Calculated properties

Formula  Symmetry  Method  ⟨q_Bader⟩(In) [e]  ⟨q_Bader⟩(S) [e]
In2S3  Imm2  r²SCAN+rVV10  1.32  -0.88